* zinc-blende CdTe (F-43m), P on Te's site next to P on Te's site, charge +2, C1 symmetry: RPBE at r²SCAN's lattice P–P bond length at the defect (64-site supercell, single k-point) 2.217 Å